DFT results

At the r2SCAN+rVV10 level, a Cl atom (bonded to 3 Rh of the surface) of the adsorbed product of the step SiCl4 → SiCl3* + Cl* on clean (111) surface of rhodium (surface concentration Γ = 1.01 nm⁻²) (remark: the product may have lower forms) shows a shortest bond length Cl-Rh (to the surface) of 2.43 Å, a longest bond length Cl-Rh (to the surface) of 2.44 Å and a height above the adsorbate-free surface's top heavy atom of 1.9 Å.